Calculated properties

[r²SCAN+rVV10] Sn3Se5S, 2D sheet, +1% biaxial strain in its plane (remark: doubtful): electron affinity (EA) = 5.22 eV
[MACE-MPA-0 (machine-learned potential)] LaGaGe (lanthanum gallium germanide) in P-6m2: bulk modulus B = 67 GPa
[DFT-PBEsol] Mn2CoNiSb2 in R3m, at 3 GPa: lattice parameter a = 4.045 Å, cell length c = 19.88 Å, density = 8.327 g/cm3, mean nearest-neighbor separation = 2.469 Å, minimum distance from Sb to its nearest neighbors = 2.464 Å, longest Sb–neighbour distance in the first coordination sphere = 2.500 Å
[DFT-PBEsol] intermetallic TaW3 in Pm-3n, -1% biaxial strain in the (110) plane: average DOS within approximately ±0.2 eV of the Fermi level = 0.650 states/eV per atom, elastic strain energy = 4.363 meV per atom, average in-plane stress (tensile positive) = -4.260 GPa
[PBE+D3(BJ)] CdI2-type stannic selenide, +2% biaxial strain in the (0001) plane, other dimensions held: mean nearest-neighbor separation = 2.751 Å, minimum distance from Se to its nearest neighbors = 2.751 Å, longest Se–neighbour distance in the first coordination sphere = 2.751 Å
[DFT-PBEsol] Ba2RuNbO6 in P4/mmm, +3% uniaxial strain along [110]: calculated Eg = 0.00 eV
[DFT-PBEsol] Ti4C3 (titanium carbide) in R-3m: volume = 12.3 Å^3/atom
[DFT-PBEsol] ordered Ga0.75Al0.25N in P-43m: lowest ω_opt(Γ) (< 0 if imaginary) = 189.1 cm-1, mean clamped-ion dielectric constant = 5.513, directionally averaged long-wavelength refractive index = 2.348, extraordinary minus ordinary refractive index = 0.000
[PET-MAD-S 1.6 (machine-learned potential)] LuLaTe6 (lutetium lanthanum telluride), 2D sheet, -0.75% biaxial strain in its plane: elastic strain energy = 1.513 meV per atom, mean in-plane stress (σxx + σyy)/2 (negative in compression) = -1.392 N/m
[SevenNet-l3i5 (machine-learned potential)] ordered W0.5Mo0.5N in Pmma, +2% uniaxial strain along [010]: volume = 10.3 Å^3/atom
[SevenNet-l3i5 (machine-learned potential)] Co2Pd3Si10 (cobalt palladium silicide) in I4/mmm (remark: doubtful: it relaxed to a cell whose proportions differ from the given one's by over 8%): lowest ω_opt(Γ) (< 0 if imaginary) = 30.83 cm-1
[DFT-PBEsol] intermetallic MgAl2 in P-3m1: average DOS within approximately ±0.2 eV of the Fermi level = 0.361 states/eV per atom, average electron speed at the Fermi level = 11.60 10⁵ m/s
[DFT-PBEsol] CuAl3 in R-3m, +1% biaxial strain in the (11-20) plane: volume = 15.1 Å^3/atom
[PBE+D3(BJ)] magnesium silicon nitride in P-6m2: density = 2.588 g/cm3, mean nearest-neighbor separation = 1.860 Å, lattice parameter a = 3.221 Å, cell length c = 5.741 Å, average Mg-site bond length (3 nearest neighbors) = 1.860 Å [lab value: MgSiN2 (Pna21): density = 3.12 g/cm³ (X-ray density, X-ray powder diffraction)]
[DFT-PBEsol] CuGaCl4 (copper gallium chloride) in Cmmm, at 4 GPa (remark: doubtful): reciprocal of the direction-averaged inverse hole effective mass = 1.895 mₑ
[vdW-DF] NiAs-type baria, -2.4% uniaxial strain along [1-100], other dimensions held: reciprocal of the direction-averaged inverse hole effective mass = 0.805 mₑ, elastic strain energy = 4.309 meV per atom, longitudinal stress in uniaxial tension (+) or compression (−) = -2.709 GPa